We ran LAK on r²SCAN geometries on an In atom (neighbours O at 2.06, 2.11, 2.13, 2.13 and 2.15 Å; nearest metal Ga at 3.10 Å; 2.54 Å from the defect) at an O vacancy (charge +1; the missing O was bonded to 3 In and 1 Ga; nearest metals In at 2.0 Å, In at 2.3 Å, In at 2.5 Å, Ga at 2.7 Å and Zn at 3.5 Å) in reduced-density amorphous InGaZnO₄ (ρ = 4.75 g cm⁻³) (remark: not checked against measurements; a learned potential made the glass; the isotropic part lacks core polarization; this form is never the stable one in HSE06) and found that its ¹¹⁵In hyperfine tensor average (Axx + Ayy + Azz)/3 is 35.9 MHz, its ¹¹⁵In hyperfine interaction along the principal axis of weakest coupling is 33.6 MHz, its second-strongest principal hyperfine coupling to the indium-115 nucleus is 34.5 MHz and its principal value of A(¹¹⁵In) with the largest magnitude is 39.7 MHz. We ran DFT-r2SCAN on an In atom (neighbours O at 2.07, 2.14, 2.15, 2.18 and 2.28 Å; H at 2.30 Å; nearest metal Zn at 2.97 Å; 2.3 Å from the defect) at an O vacancy holding two H (charge +1; as two H on metals; the missing O was bonded to 1 In and 3 Zn; nearest metals Zn at 1.9 Å, Zn at 2.1 Å, Zn at 2.2 Å, In at 2.4 Å and Zn at 3.0 Å) in amorphous InZnO_x (In/Zn = 1/3) (remark: a learned potential made the glass; the structure isn't a minimum in HSE06; this method's Ga and In couplings were 30 to 70% too small in two measured radicals; the isotropic part lacks core polarization; this form is never the stable one in HSE06) and found that its ¹¹⁵In hyperfine tensor average (Axx + Ayy + Azz)/3 is -22.9 MHz, its ¹¹⁵In hyperfine interaction along the principal axis of weakest coupling is -18.0 MHz, its second-strongest principal hyperfine coupling to the indium-115 nucleus is -24.9 MHz and its principal value of A(¹¹⁵In) with the largest magnitude is -25.8 MHz. We ran LAK on r²SCAN geometries on an In atom (neighbours O at 2.09, 2.11, 2.15, 2.17 and 2.34 Å; nearest metal Ga at 3.04 Å; 4.83 Å from the defect) at an O vacancy holding two H (charge +1; as H2; the missing O was bonded to 1 In, 1 Ga and 1 Zn; nearest metals Ga at 2.0 Å, Zn at 2.0 Å, In at 2.9 Å, Ga at 3.1 Å and Ga at 3.2 Å) in In-Ga-Zn oxide (amorphous, 1:2:1 metal atomic ratio) (remark: not checked against measurements; a learned potential made the glass; the isotropic part lacks core polarization; this form is never the stable one in HSE06) and found that its ¹¹⁵In hyperfine tensor average (Axx + Ayy + Azz)/3 is 93.0 MHz, its ¹¹⁵In hyperfine interaction along the principal axis of weakest coupling is 92.0 MHz, its second-strongest principal hyperfine coupling to the indium-115 nucleus is 92.0 MHz and its principal value of A(¹¹⁵In) with the largest magnitude is 94.0 MHz. We ran HSE06 on r²SCAN geometries on an In atom (neighbours O at 2.11, 2.15, 2.18, 2.20 and 2.21 Å; nearest metal In at 3.13 Å; 2.14 Å from the defect) at an O vacancy (charge +1; the missing O was bonded to 3 In and 1 Ga; nearest metals In at 1.9 Å, In at 2.1 Å, Ga at 2.2 Å, In at 2.7 Å and Ga at 3.3 Å) in amorphous InGaO_x (In/Ga = 2/1) (remark: not checked against measurements; a learned potential made the glass; this method's Ga and In couplings were 30 to 70% too small in two measured radicals; the isotropic part lacks core polarization; this form is never the stable one in HSE06) and found that its ¹¹⁵In hyperfine tensor average (Axx + Ayy + Azz)/3 is 864 MHz, its ¹¹⁵In hyperfine interaction along the principal axis of weakest coupling is 819 MHz, its second-strongest principal hyperfine coupling to the indium-115 nucleus is 821 MHz and its principal value of A(¹¹⁵In) with the largest magnitude is 951 MHz. When an In atom (neighbours O at 2.12, 2.12, 2.25, 2.27, 2.30 and 2.31 Å; nearest metal Zn at 3.10 Å; 5.13 Å from the defect) at an O vacancy (charge +1; the missing O was bonded to 1 In, 1 Ga and 1 Zn; nearest metals Ga at 2.0 Å, Zn at 2.2 Å, In at 2.3 Å, In at 2.9 Å and Zn at 3.2 Å) in In-Ga-Zn oxide (amorphous, 2:1:3 metal atomic ratio) is calculated with HSE06 on r²SCAN geometries (remark: not checked against measurements; a learned potential made the glass; this method's Ga and In couplings were 30 to 70% too small in two measured radicals; the isotropic part lacks core polarization; this form is never the stable one in HSE06), the ¹¹⁵In hyperfine tensor average (Axx + Ayy + Azz)/3 is 118 MHz, the ¹¹⁵In hyperfine interaction along the principal axis of weakest coupling is 116 MHz, the second-strongest principal hyperfine coupling to the indium-115 nucleus is 116 MHz and the principal value of A(¹¹⁵In) with the largest magnitude is 123 MHz. We ran LAK on r²SCAN geometries on an In atom (neighbours O at 2.14, 2.16, 2.18, 2.19, 2.27 and 2.28 Å; nearest metal Zn at 3.24 Å; 4.91 Å from the defect) at an O vacancy (charge +1; the missing O was bonded to 3 In; nearest metals In at 2.1 Å, In at 2.3 Å, In at 3.0 Å, Zn at 3.4 Å and Zn at 3.4 Å) in In-Ga-Zn oxide (amorphous, 3:1:2 metal atomic ratio) (remark: not checked against measurements; a learned potential made the glass; it may ionize in a larger cell; the isotropic part lacks core polarization; this form is never the stable one in HSE06) and found that its ¹¹⁵In hyperfine tensor average (Axx + Ayy + Azz)/3 is 85.0 MHz, its ¹¹⁵In hyperfine interaction along the principal axis of weakest coupling is 83.0 MHz, its second-strongest principal hyperfine coupling to the indium-115 nucleus is 83.0 MHz and its principal value of A(¹¹⁵In) with the largest magnitude is 88.0 MHz. We ran LAK on r²SCAN geometries on an In atom (neighbours O at 2.14, 2.14, 2.14, 2.22, 2.24 and 2.32 Å; nearest metal Zn at 3.17 Å; 4.65 Å from the defect) at an O vacancy (charge +1; the missing O was bonded to 1 In, 1 Ga and 1 Zn; nearest metals Ga at 1.7 Å, Zn at 2.0 Å, In at 2.1 Å, In at 3.2 Å and Zn at 3.5 Å) in In-Ga-Zn oxide (amorphous, 2:3:1 metal atomic ratio) (remark: not checked against measurements; a learned potential made the glass; the isotropic part lacks core polarization; this form is never the stable one in HSE06) and found that its ¹¹⁵In hyperfine tensor average (Axx + Ayy + Azz)/3 is 48.8 MHz, its ¹¹⁵In hyperfine interaction along the principal axis of weakest coupling is 47.5 MHz, its second-strongest principal hyperfine coupling to the indium-115 nucleus is 47.6 MHz and its principal value of A(¹¹⁵In) with the largest magnitude is 51.3 MHz. We ran DFT-r2SCAN on an In atom (neighbours O at 2.10, 2.11, 2.17, 2.22, 2.24 and 2.39 Å; nearest metal Ga at 2.88 Å; 4.55 Å from the defect) at an O vacancy (charge +1; the missing O was bonded to 1 In and 2 Ga; nearest metals Ga at 2.1 Å, In at 2.1 Å, Ga at 2.6 Å, Ga at 2.9 Å and Ga at 3.4 Å) in amorphous InGaO_x (In/Ga = 1/5) (remark: not checked against measurements; a learned potential made the glass; it may ionize in a larger cell; this method's Ga and In couplings were 30 to 70% too small in two measured radicals; the isotropic part lacks core polarization; this form is never the stable one in HSE06) and found that its ¹¹⁵In hyperfine tensor average (Axx + Ayy + Azz)/3 is 203 MHz, its ¹¹⁵In hyperfine interaction along the principal axis of weakest coupling is 202 MHz, its second-strongest principal hyperfine coupling to the indium-115 nucleus is 203 MHz and its principal value of A(¹¹⁵In) with the largest magnitude is 204 MHz. We ran HSE06 on r²SCAN geometries on an In atom (neighbours O at 2.03, 2.08, 2.11, 2.13 and 2.16 Å; nearest metal Ga at 2.85 Å; 4.74 Å from the defect) at an O vacancy holding one H (charge 0; as H on metal; the missing O was bonded to 1 In, 1 Ga and 1 Zn; nearest metals Ga at 1.7 Å, In at 1.8 Å, Zn at 2.1 Å, Ga at 3.5 Å and Zn at 3.6 Å) in amorphous In-Ga-Zn oxide (In:Ga:Zn = 1:4:1) (remark: not checked against measurements; a learned potential made the glass; it may ionize in a larger cell; this method's Ga and In couplings were 30 to 70% too small in two measured radicals; the isotropic part lacks core polarization; this form is never the stable one in HSE06) and found that its ¹¹⁵In hyperfine tensor average (Axx + Ayy + Azz)/3 is 79.0 MHz, its ¹¹⁵In hyperfine interaction along the principal axis of weakest coupling is 76.2 MHz, its second-strongest principal hyperfine coupling to the indium-115 nucleus is 76.7 MHz and its principal value of A(¹¹⁵In) with the largest magnitude is 84.0 MHz. We ran LAK on r²SCAN geometries on an In atom (neighbours O at 2.04, 2.08, 2.10, 2.11 and 2.25 Å; nearest metal Zn at 3.11 Å; 5.04 Å from the defect) at an O vacancy (charge +1; the missing O was bonded to 1 In, 1 Ga and 1 Zn; nearest metals Ga at 1.9 Å, Zn at 2.4 Å, In at 2.5 Å, Zn at 2.9 Å and In at 3.5 Å) in amorphous In-Ga-Zn oxide (In:Ga:Zn = 4:2:3) (remark: not checked against measurements; a learned potential made the glass; it may ionize in a larger cell; the isotropic part lacks core polarization; this form is never the stable one in HSE06) and found that its ¹¹⁵In hyperfine tensor average (Axx + Ayy + Azz)/3 is 113 MHz, its ¹¹⁵In hyperfine interaction along the principal axis of weakest coupling is 110 MHz, its second-strongest principal hyperfine coupling to the indium-115 nucleus is 110 MHz and its principal value of A(¹¹⁵In) with the largest magnitude is 119 MHz. We ran LAK on r²SCAN geometries on an In atom (neighbours O at 2.09, 2.14, 2.14, 2.14 and 2.15 Å; nearest metal In at 3.13 Å; 5.09 Å from the defect) at an O vacancy (charge +1; the missing O was bonded to 3 In; nearest metals In at 1.9 Å, In at 2.0 Å, In at 2.1 Å, In at 3.5 Å and In at 3.8 Å) in amorphous InZnO_x (In/Zn = 5/1) (remark: not checked against measurements; a learned potential made the glass; it may ionize in a larger cell; the isotropic part lacks core polarization; this form is never the stable one in HSE06) and found that its ¹¹⁵In hyperfine tensor average (Axx + Ayy + Azz)/3 is 114 MHz, its ¹¹⁵In hyperfine interaction along the principal axis of weakest coupling is 112 MHz, its second-strongest principal hyperfine coupling to the indium-115 nucleus is 112 MHz and its principal value of A(¹¹⁵In) with the largest magnitude is 118 MHz. We ran LAK on r²SCAN geometries on an In atom (neighbours O at 2.13, 2.13, 2.21, 2.21 and 2.30 Å; nearest metal Ga at 3.12 Å; 4.55 Å from the defect) at an O vacancy (charge +1; the missing O was bonded to 3 Ga; nearest metals Ga at 1.8 Å, Ga at 2.5 Å, Ga at 2.7 Å, In at 3.0 Å and Ga at 3.3 Å) in amorphous In-Ga oxide (In:Ga = 1:1) (remark: not checked against measurements; a learned potential made the glass; it may ionize in a larger cell; the isotropic part lacks core polarization; this form is never the stable one in HSE06) and found that its ¹¹⁵In hyperfine tensor average (Axx + Ayy + Azz)/3 is 116 MHz, its ¹¹⁵In hyperfine interaction along the principal axis of weakest coupling is 115 MHz, its second-strongest principal hyperfine coupling to the indium-115 nucleus is 115 MHz and its principal value of A(¹¹⁵In) with the largest magnitude is 118 MHz. We ran LAK on r²SCAN geometries on an In atom (neighbours O at 2.06, 2.09, 2.16 and 2.24 Å; H at 2.25 Å; nearest metal Zn at 3.06 Å; 2.02 Å from the defect) at an O vacancy holding one H (charge 0; as H on metal; the missing O was bonded to 2 In and 1 Ga; nearest metals In at 1.7 Å, In at 2.0 Å, Ga at 2.2 Å, Zn at 3.4 Å and Zn at 3.5 Å) in In-Ga-Zn oxide (amorphous, 1:3:2 metal atomic ratio) (remark: not checked against measurements; a learned potential made the glass; the isotropic part lacks core polarization; this form is never the stable one in HSE06) and found that its ¹¹⁵In hyperfine tensor average (Axx + Ayy + Azz)/3 is 449 MHz, its ¹¹⁵In hyperfine interaction along the principal axis of weakest coupling is 419 MHz, its second-strongest principal hyperfine coupling to the indium-115 nucleus is 423 MHz and its principal value of A(¹¹⁵In) with the largest magnitude is 505 MHz. We ran DFT-r2SCAN on an In atom (neighbours O at 2.06, 2.15, 2.18, 2.23 and 2.26 Å; nearest metal Zn at 3.03 Å; 2.23 Å from the defect) at an O vacancy (charge +1; the missing O was bonded to 2 In and 1 Zn; nearest metals In at 2.0 Å, Zn at 2.1 Å, In at 2.2 Å, In at 3.1 Å and In at 3.3 Å) in amorphous InZnO_x (In/Zn = 1/1) (remark: not checked against measurements; a learned potential made the glass; it may ionize in a larger cell; this method's Ga and In couplings were 30 to 70% too small in two measured radicals; the isotropic part lacks core polarization; this form is never the stable one in HSE06) and found that its ¹¹⁵In hyperfine tensor average (Axx + Ayy + Azz)/3 is 196 MHz, its ¹¹⁵In hyperfine interaction along the principal axis of weakest coupling is 185 MHz, its second-strongest principal hyperfine coupling to the indium-115 nucleus is 187 MHz and its principal value of A(¹¹⁵In) with the largest magnitude is 214 MHz. We ran HSE06 on r²SCAN geometries on the metal with the most spin at an O vacancy (charge +1) in In-Ga-Zn oxide (amorphous, 3:1:1 metal atomic ratio) (remark: not checked against measurements; a learned potential made the glass; this method's Ga and In couplings were 30 to 70% too small in two measured radicals; the isotropic part lacks core polarization; such forms are almost never the stable ones; some sites may ionize in a larger cell; some sites aren't minima in HSE06) and found that its isotropic ¹¹⁵In hyperfine coupling (mean over 16 sites where that is In) is 2635 MHz, its minimum isotropic ¹¹⁵In hyperfine coupling constant among 16 sites where that atom is In is 1261 MHz, its isotropic ¹¹⁵In HFCC (maximum over 16 sites with In as that atom) is 6645 MHz, its scatter (1σ) of the isotropic ¹¹⁵In hyperfine coupling (over 16 sites where that is In) is 1357 MHz, its isotropic ¹¹⁵In hyperfine coupling (mean over the 12 sites where it's bonded to 4 O) is 2565 MHz and its isotropic ¹¹⁵In hyperfine coupling (mean over the 3 sites where it's bonded to 5 O) is 1578 MHz. When an In atom (neighbours O at 2.07, 2.09, 2.15, 2.34 and 2.36 Å; H at 2.18 Å; nearest metal Zn at 3.11 Å; 2.18 Å from the defect) at interstitial H (charge 0; as H on metal; nearest metals Zn at 1.8 Å, Zn at 2.0 Å, In at 2.2 Å, Zn at 3.1 Å and Zn at 3.1 Å) in amorphous InZnO_x (In/Zn = 1/2) is calculated with HSE06 on r²SCAN geometries (remark: a learned potential made the glass; the structure isn't a minimum in HSE06; this method's Ga and In couplings were 30 to 70% too small in two measured radicals; the isotropic part lacks core polarization; this form is never the stable one in HSE06), the ¹¹⁵In hyperfine tensor average (Axx + Ayy + Azz)/3 is -244 MHz, the ¹¹⁵In hyperfine interaction along the principal axis of weakest coupling is -233 MHz, the second-strongest principal hyperfine coupling to the indium-115 nucleus is -249 MHz and the principal value of A(¹¹⁵In) with the largest magnitude is -251 MHz. When an In atom (neighbours O at 2.10, 2.18, 2.19, 2.20, 2.24 and 2.35 Å; nearest metal In at 3.12 Å; 2.69 Å from the defect) at interstitial H (charge 0; as H on metal; nearest metals Zn at 1.8 Å, In at 2.0 Å, In at 2.7 Å, Zn at 2.9 Å and Zn at 3.6 Å) in In-Ga-Zn oxide (amorphous, 5:1:3 metal atomic ratio) is calculated with LAK on r²SCAN geometries (remark: a learned potential made the glass; the structure isn't a minimum in HSE06; the isotropic part lacks core polarization; this form is never the stable one in HSE06), the ¹¹⁵In hyperfine tensor average (Axx + Ayy + Azz)/3 is -63.7 MHz, the ¹¹⁵In hyperfine interaction along the principal axis of weakest coupling is -62.2 MHz, the second-strongest principal hyperfine coupling to the indium-115 nucleus is -63.9 MHz and the principal value of A(¹¹⁵In) with the largest magnitude is -65.1 MHz. When an In atom (neighbours O at 2.08, 2.09, 2.13, 2.33 and 2.49 Å; nearest metal In at 3.18 Å; 2.14 Å from the defect) with the most spin in its sphere at an O vacancy (charge +1; the missing O was bonded to 3 In; nearest metals In at 2.1 Å, In at 2.4 Å, In at 3.2 Å, In at 3.3 Å and Ga at 3.5 Å) in amorphous In-Ga-Zn oxide (In:Ga:Zn = 3:2:1) is calculated with LAK on r²SCAN geometries (remark: not checked against measurements; a learned potential made the glass; it may ionize in a larger cell; the isotropic part lacks core polarization; this form is never the stable one in HSE06), the ¹¹⁵In hyperfine tensor average (Axx + Ayy + Azz)/3 is 2256 MHz, the ¹¹⁵In hyperfine interaction along the principal axis of weakest coupling is 2207 MHz, the second-strongest principal hyperfine coupling to the indium-115 nucleus is 2209 MHz and the principal value of A(¹¹⁵In) with the largest magnitude is 2352 MHz. When an In atom (neighbours O at 2.09, 2.14, 2.18, 2.28 and 2.42 Å; nearest metal In at 3.13 Å; 2.01 Å from the defect) at an O vacancy (charge +1; the missing O was bonded to 2 In and 1 Ga; nearest metals Ga at 1.7 Å, In at 2.0 Å, In at 2.3 Å, Ga at 3.4 Å and Ga at 3.4 Å) in amorphous InGaO_x (In/Ga = 1/2) is calculated with DFT-r2SCAN (remark: not checked against measurements; a learned potential made the glass; this method's Ga and In couplings were 30 to 70% too small in two measured radicals; the isotropic part lacks core polarization; this form is never the stable one in HSE06), the ¹¹⁵In hyperfine tensor average (Axx + Ayy + Azz)/3 is 1294 MHz, the ¹¹⁵In hyperfine interaction along the principal axis of weakest coupling is 1257 MHz, the second-strongest principal hyperfine coupling to the indium-115 nucleus is 1260 MHz and the principal value of A(¹¹⁵In) with the largest magnitude is 1365 MHz. We ran LAK on r²SCAN geometries on an In atom (neighbours O at 2.04, 2.10, 2.16, 2.22 and 2.34 Å; nearest metal Ga at 3.16 Å; 2.38 Å from the defect) at an O vacancy (charge +1; the missing O was bonded to 3 In and 1 Ga; nearest metals Ga at 1.8 Å, In at 2.3 Å, In at 2.4 Å, In at 3.2 Å and In at 3.7 Å) in amorphous InGaO_x (In/Ga = 3/1) (remark: not checked against measurements; a learned potential made the glass; it may ionize in a larger cell; the isotropic part lacks core polarization; this form is never the stable one in HSE06) and found that its ¹¹⁵In hyperfine tensor average (Axx + Ayy + Azz)/3 is 219 MHz, its ¹¹⁵In hyperfine interaction along the principal axis of weakest coupling is 209 MHz, its second-strongest principal hyperfine coupling to the indium-115 nucleus is 212 MHz and its principal value of A(¹¹⁵In) with the largest magnitude is 236 MHz. When an In atom (neighbours O at 2.13, 2.13, 2.16, 2.21, 2.21 and 2.42 Å; nearest metal In at 3.16 Å; 4.59 Å from the defect) at an O vacancy (charge +1; the missing O was bonded to 1 In, 1 Ga and 1 Zn; nearest metals Zn at 1.8 Å, In at 1.9 Å, Ga at 2.4 Å, Zn at 3.0 Å and In at 3.3 Å) in In-Ga-Zn oxide (amorphous, 2:1:2 metal atomic ratio) is calculated with DFT-r2SCAN (remark: not checked against measurements; a learned potential made the glass; this method's Ga and In couplings were 30 to 70% too small in two measured radicals; the isotropic part lacks core polarization; this form is never the stable one in HSE06), the ¹¹⁵In hyperfine tensor average (Axx + Ayy + Azz)/3 is 74.8 MHz, the ¹¹⁵In hyperfine interaction along the principal axis of weakest coupling is 72.7 MHz, the second-strongest principal hyperfine coupling to the indium-115 nucleus is 73.1 MHz and the principal value of A(¹¹⁵In) with the largest magnitude is 78.5 MHz. When an In atom (neighbours O at 2.05, 2.14, 2.16 and 2.25 Å; nearest metal In at 3.38 Å; 1.98 Å from the defect) at an O vacancy (charge +1; the missing O was bonded to 2 In and 1 Ga; nearest metals In at 1.9 Å, In at 2.0 Å, Ga at 2.8 Å, In at 3.2 Å and In at 4.0 Å) in In-Ga-Zn oxide (amorphous, 4:1:1 metal atomic ratio) is calculated with LAK on r²SCAN geometries (remark: not checked against measurements; a learned potential made the glass; it may ionize in a larger cell; the isotropic part lacks core polarization; this form is never the stable one in HSE06), the ¹¹⁵In hyperfine tensor average (Axx + Ayy + Azz)/3 is 1488 MHz, the ¹¹⁵In hyperfine interaction along the principal axis of weakest coupling is 1431 MHz, the second-strongest principal hyperfine coupling to the indium-115 nucleus is 1433 MHz and the principal value of A(¹¹⁵In) with the largest magnitude is 1601 MHz.